crystal  symmetry  system  theory  result
orthorhombic Ge2 O8 Si1 Sn1  #71  -  DFT (PBEsol)  lowest optical phonon at the zone centre (negative if imaginary) 100.7 cm⁻¹; mean electronic relative permittivity 4.268; long-wavelength refractive index (mean over directions) 2.066
monoclinic At6 F3 La1 Lu2  #8  -  HSE06+D3(BJ)  lowest optical phonon at the zone centre (negative if imaginary) 52.08 cm⁻¹
monoclinic Pb1 Se2 Te2 Zn3  #8  -  PET-OMAD-S (machine-learned potential)  lowest optical phonon at the zone centre (negative if imaginary) 26.24 cm⁻¹
cubic Mn1 Pb1 Pd2  #225  -  AM05  lowest optical phonon at the zone centre (negative if imaginary) 96.32 cm⁻¹
trigonal Cd3 Hg1 Se3 Te1  #156  constrained to the HgZn₃Se₃Te lattice  DFT (r2SCAN)  lowest optical phonon at the zone centre (negative if imaginary) -27.41 cm⁻¹
tetragonal Bi2 Cd4 O1  #139  -  HSEsol  lowest optical phonon at the zone centre (negative if imaginary) -33.45 cm⁻¹
orthorhombic Ag2 Ba1 Si1 Te4  #23  -  DFT (LDA)  lowest optical phonon at the zone centre (negative if imaginary) 14.77 cm⁻¹
tetragonal Ag1 Cu5  #123  ε = +1.5% along [110], all other strain components zero  PET-OMAD-S (machine-learned potential)  lowest optical phonon at the zone centre (negative if imaginary) 77.22 cm⁻¹